DFT results

Calculations on the etch step (*Si)2SiF2 → the surface without it + SiF2(g) (SiF2 leaving; once the site has reacted with 1 F2) on Si(111):F with one F per top Si (surface unit cell of 1.15 nm²) with transition-state theory on HSE06-D3(BJ)//r²SCAN+rVV10 (remark: r2SCAN+rVV10 missed its lab check on barriers; a lower path may exist; an adsorbed atom starts beneath the surface; the products lie above the transition state) yield a log10 of the rate constant of crossing the barrier in s⁻¹ (25 °C) of -24.8, a log10 of the rate constant of crossing the barrier in s⁻¹ (250 °C) of -7.5 and a log10 of the rate constant of crossing the barrier in s⁻¹ (600 °C) of 1.7.

Calculations on the reaction GeH2* → Ge* + H2(g) (elimination from an adsorbed fragment; the group's H leaves with one of its own H atoms) bridging neighbouring atoms of two dimers in one row (Ge and Ge) on otherwise H-covered Si(001)-2×1, with its top layer of Ge (2.36 nm² cell) with transition-state theory on ωB97M-V//r²SCAN+rVV10 with a CCSD(T) cluster correction (remark: not checked against measurements; a lower path may exist) yield a log10 of the rate constant of crossing the barrier in s⁻¹ (400 °C) of 0.9, a log10 of the rate constant of crossing the barrier in s⁻¹ (600 °C) of 3.9, a log10 of the rate constant of crossing the barrier in s⁻¹ (800 °C) of 5.8 and a log10 of the rate constant of crossing the barrier in s⁻¹ (1000 °C) of 7.1.